Computed values

According to r²SCAN with spin–orbit coupling, Mg2BaSe3 (Immm) has a spin-orbit-induced spin splitting in the valence band of 0.00 meV, a spin-splitting parameter α of the valence band of 0.00 eV Å, a conduction-band spin splitting Δ_c of 0.00 meV and a spin-splitting strength α in the conduction band of 0.00 eV Å.
At the r²SCAN with spin–orbit coupling level, InCdF5 (C2/c) shows a spin-orbit-induced spin splitting in the valence band of 0.00 meV, a spin-splitting parameter α of the valence band of 0.00 eV Å, a conduction-band spin splitting Δ_c of 0.00 meV and a spin-splitting strength α in the conduction band of 0.00 eV Å.
According to r²SCAN with spin–orbit coupling, Fr2LiAlAs2 (Ibam) has a spin-orbit-induced spin splitting in the valence band of 0.00 meV, a spin-splitting parameter α of the valence band of 0.00 eV Å, a conduction-band spin splitting Δ_c of 0.00 meV and a spin-splitting strength α in the conduction band of 0.00 eV Å.
At the r²SCAN with spin–orbit coupling level, Ba2Na3B6O12F (P6_3/m) shows a spin-orbit-induced spin splitting in the valence band of 0.00 meV, a spin-splitting parameter α of the valence band of 0.00 eV Å, a conduction-band spin splitting Δ_c of 0.00 meV and a spin-splitting strength α in the conduction band of 0.00 eV Å.